| Compound | Symmetry | Method | Electronic density of states near the Fermi level (within about 0.2 eV) [states/eV per atom] |
|---|---|---|---|
| ZrSi4C3Ge2 | R3m | r2SCAN | 0.243 |